Simulation summary

Compound & Case & Theory & Si-N bond length of the newly formed bond in the product [Å] \\
\hline
β-Si₃N₄(0001) with mixed NH₂ (6.0 per nm²) and NH (6.0 per nm²) termination & reaction N-H* + SiMe3(NMe2) → N-SiMe3* + HNMe2 (first ligand exchange), 1.50 nm² simulation cell & r2SCAN+rVV10 & 1.72 \\